ZB InP, interstitial Ni atom (Ni_i), net charge +1, 1 unpaired e⁻, 1E20 defects/cc, free-carrier scattering omitted | r2SCAN + T-matrix and Boltzmann transport (remark: this method missed its lab check on dopants that give free carriers; the defect's scattering is probably a little low; leaves out scattering by the defect's spin or reorientation) | κL reduction at room temperature 60 % | defect contribution to the thermal resistivity at room temperature 24 m K/kW
clean Ta(110) surface after uptake of 4.3 O atoms/nm², removal of one surface atom as TaO2(g), 0.92 nm² surface cell | RPBE//r2SCAN+rVV10 (remark: not checked against measurements; an upper bound) | minimum removal energy over the sites sampled, any ligands coming from the surface 8.01 eV